Calculated properties

Compound  Space group  Method  C44 [GPa]  Poisson's ratio (Voigt–Reuss–Hill average)  Polycrystalline P-wave velocity [km/s]  Transverse acoustic velocity vT in polycrystalline form [km/s]  θD from elastic constants [K]
Ba3Lu4O9  R32  SevenNet-0 (machine-learned potential)  41.71  0.284  4.773  2.621  342.4